alpha-aluminium oxide, interstitial ruthenium, charge +1, spin 1/2, about Ci symmetry, nucleus: O with 4 Al at 1.86 to 2.06 Å and 1 Ru at 2.23 Å, 2.23 Å from the atom with the most spin, mean of 2 alike by PBEsol on HSE06 geometries => isotropic ¹⁷O hyperfine coupling a -107 MHz, axial ¹⁷O hyperfine coupling b (A∥ = a + 2b) -17.6 MHz, net spin on the atom (in its Voronoi cell) 0.114 electrons